Simulation summary

formula, system, functional, remark, result
the reaction CH2CHCCH* → CH2CHCC* + H* on Mo(321), -, harmonic transition-state theory on RPBE//rev-vdW-DF2, -, "log10 of the forward rate coefficient in s⁻¹ at 200 °C 4.6; log10 of the forward rate coefficient in s⁻¹ at 300 °C 6.1; log10 of the forward rate coefficient in s⁻¹ at 400 °C 7.2; 300 °C reverse rate constant per site at unit coverages, log10(k/s⁻¹) 3.8; reactive sticking coefficient at 300 °C (log10) 0.0"
bond-breaking step that turns adsorbed CH₃CH₂CH₂ into adsorbed CH₃CH₂CH plus hydrogen adatom on Al/Sc-terminated Al₃Sc(111), -, harmonic transition-state theory on r2SCAN+rVV10//rev-vdW-DF2, the same calculation in rev-vdW-DF2 missed its lab check on barriers, "log10 of the forward rate coefficient in s⁻¹ at 200 °C 4.2; log10 of the forward rate coefficient in s⁻¹ at 300 °C 5.7; log10 of the forward rate coefficient in s⁻¹ at 400 °C 6.8; 300 °C reverse rate constant per site at unit coverages, log10(k/s⁻¹) 1.3"
cyclo[C(CHCH₂)CHCHCHCH]* → cyclo[C(CCH₂)CHCHCHCH]* + H* on Ru/Si-terminated CsCl-type RuSi(110), -, harmonic transition-state theory on rev-vdW-DF2, "this method missed its lab check on barriers; the barrier may be too low, as DFT didn't follow the whole path", "log10 of the forward rate coefficient in s⁻¹ at 200 °C 1.3; log10 of the forward rate coefficient in s⁻¹ at 300 °C 3.4; log10 of the forward rate coefficient in s⁻¹ at 400 °C 4.9; 300 °C reverse rate constant per site at unit coverages, log10(k/s⁻¹) 6.5"
surface reaction cyclo[CCH₂CH₂CH(O)CHCH₂CH₂CH](ads) → cyclo[CCH(O)CH₂CH₂CCHCH₂CH₂](ads) + H(ads) on Ru(0001), -, harmonic transition-state theory on r2SCAN+rVV10//rev-vdW-DF2, the same calculation in rev-vdW-DF2 missed its lab check on barriers, "log10 of the forward rate coefficient in s⁻¹ at 200 °C 11.3; log10 of the forward rate coefficient in s⁻¹ at 300 °C 11.6; log10 of the forward rate coefficient in s⁻¹ at 400 °C 11.9; 300 °C reverse rate constant per site at unit coverages, log10(k/s⁻¹) 9.3"
the reaction SiHCl2* → SiHCl* + Cl* on Co/Si-terminated CoSi(100), -, harmonic transition-state theory on rev-vdW-DF2, this method missed its lab check on barriers, "log10 of the forward rate coefficient in s⁻¹ at 200 °C 10.7; log10 of the forward rate coefficient in s⁻¹ at 300 °C 11.1; log10 of the forward rate coefficient in s⁻¹ at 400 °C 11.3; 300 °C reverse rate constant per site at unit coverages, log10(k/s⁻¹) 12.0"
reaction Al(CH2CHCH2)(N(CH3)2)* → Al(N(CH3)2)* + CH2CHCH2* on Al/Co-terminated CoAl(110), -, harmonic transition-state theory on optB88-vdW//rev-vdW-DF2, the same calculation in rev-vdW-DF2 missed its lab check on barriers, "log10 of the forward rate coefficient in s⁻¹ at 200 °C 11.0; log10 of the forward rate coefficient in s⁻¹ at 300 °C 11.6; log10 of the forward rate coefficient in s⁻¹ at 400 °C 12.0; 300 °C reverse rate constant per site at unit coverages, log10(k/s⁻¹) 7.9"
RhH(PF₃)₄(a) → RhH(PF₃)₃(a) + PF₃(a) on phosphorus-precovered rhodium (111) at 5.1 P nm⁻², 1.57 nm² cell, harmonic transition-state theory on RPBE//rev-vdW-DF2, "the reactant is unbound in this method, so this means little", log10 of the forward rate coefficient in s⁻¹ at 200 °C 1.2; log10 of the forward rate coefficient in s⁻¹ at 300 °C 3.4; log10 of the forward rate coefficient in s⁻¹ at 400 °C 4.9
reaction Cu(cyclo[CCH2CH2CHCHCH2CH2CH])(hfac)* → Cu(hfac)* + cyclo[CCH2CH2CHCHCH2CH2CH]* on Al-terminated θ-CuAl2(001), hfac: hexafluoroacetylacetonate, harmonic transition-state theory on rev-vdW-DF2, this method missed its lab check on barriers; the surface itself rearranges; the saddle has no imaginary mode on a rigid slab, log10 of the forward rate coefficient in s⁻¹ at 200 °C 1.5; log10 of the forward rate coefficient in s⁻¹ at 300 °C 3.4; log10 of the forward rate coefficient in s⁻¹ at 400 °C 4.8
elementary step CH₂C* → CH₂* + C* on NbSi₂(101̄2) with Si termination, -, harmonic transition-state theory on RPBE//rev-vdW-DF2, -, "log10 of the forward rate coefficient in s⁻¹ at 200 °C 0.2; log10 of the forward rate coefficient in s⁻¹ at 300 °C 2.4; log10 of the forward rate coefficient in s⁻¹ at 400 °C 4.0; 300 °C reverse rate constant per site at unit coverages, log10(k/s⁻¹) 6.1"
fragmentation of the adsorbed Al(acac)Cl complex into surface-bound AlCl and acac species on RhAl(110) terminated by a layer of aluminum and rhodium atoms, acac: acetylacetonate, harmonic transition-state theory on r2SCAN+rVV10//rev-vdW-DF2, the same calculation in rev-vdW-DF2 missed its lab check on barriers; no saddle was found on the path, "log10 of the forward rate coefficient in s⁻¹ at 200 °C 3.4; log10 of the forward rate coefficient in s⁻¹ at 300 °C 5.8; log10 of the forward rate coefficient in s⁻¹ at 400 °C 7.3; 300 °C reverse rate constant per site at unit coverages, log10(k/s⁻¹) 12.9"
"surface reaction MoO(OH)_ads → MoO_ads + OH_ads on tetragonal MoSi₂(112), Si termination", -, harmonic transition-state theory on optB88-vdW//rev-vdW-DF2, the same calculation in rev-vdW-DF2 missed its lab check on barriers, "log10 of the forward rate coefficient in s⁻¹ at 200 °C 2.7; log10 of the forward rate coefficient in s⁻¹ at 300 °C 4.3; log10 of the forward rate coefficient in s⁻¹ at 400 °C 5.5; 300 °C reverse rate constant per site at unit coverages, log10(k/s⁻¹) 2.2"
"MeCp–SiCl bond cleavage in adsorbed cyclo[C(CH₃)(SiCl)CHCHCHCH] on Si-terminated PtSi(011) (both fragments adsorbed, axes b < a < c)", -, harmonic transition-state theory on optB88-vdW//rev-vdW-DF2, "the same calculation in rev-vdW-DF2 missed its lab check on barriers; the surface itself rearranges; no saddle, as the path falls straight to the products", log10 of the forward rate coefficient in s⁻¹ at 200 °C 6.7; log10 of the forward rate coefficient in s⁻¹ at 300 °C 8.0; log10 of the forward rate coefficient in s⁻¹ at 400 °C 9.0
the reaction AlCl2F* → AlClF* + Cl* on Al-terminated Al3Ta(110), -, harmonic transition-state theory on optB88-vdW//rev-vdW-DF2, the same calculation in rev-vdW-DF2 missed its lab check on barriers, "log10 of the forward rate coefficient in s⁻¹ at 200 °C 6.3; log10 of the forward rate coefficient in s⁻¹ at 300 °C 7.5; log10 of the forward rate coefficient in s⁻¹ at 400 °C 8.3; 300 °C reverse rate constant per site at unit coverages, log10(k/s⁻¹) 12.1; reactive sticking coefficient at 300 °C (log10) 0.0"
RuCl₄* → RuCl₃* + Cl* on the Al-terminated RuAl(100) surface, -, harmonic transition-state theory on rev-vdW-DF2, this method missed its lab check on barriers, log10 of the forward rate coefficient in s⁻¹ at 200 °C 7.6; log10 of the forward rate coefficient in s⁻¹ at 300 °C 8.6; log10 of the forward rate coefficient in s⁻¹ at 400 °C 9.2; reactive sticking coefficient at 300 °C (log10) 0.0
reaction Ni(acac)2* → Ni(acac)* + acac* on Ni/Si-terminated NiSi(111), acac: acetylacetonate, harmonic transition-state theory on optB88-vdW//rev-vdW-DF2, "the same calculation in rev-vdW-DF2 missed its lab check on barriers; an adsorbed state has a lower form, perhaps behind a barrier; DFT didn't follow the whole path", log10 of the forward rate coefficient in s⁻¹ at 200 °C 11.7; log10 of the forward rate coefficient in s⁻¹ at 300 °C 11.8; log10 of the forward rate coefficient in s⁻¹ at 400 °C 11.9
the reaction cyclo[C(CH3)(NCH3)N(CH3)SiH]* → SiHC(CH3)(NCH3)2* on Ir(111), -, harmonic transition-state theory on RPBE//rev-vdW-DF2, "a bond is so stretched that an adsorbate may be little more than its pieces; only an estimate, as no saddle converged; a reactant or product has no intact minimum; further bonds break past the saddle", log10 of the forward rate coefficient in s⁻¹ at 200 °C -3.4; log10 of the forward rate coefficient in s⁻¹ at 300 °C -0.8; log10 of the forward rate coefficient in s⁻¹ at 400 °C 1.0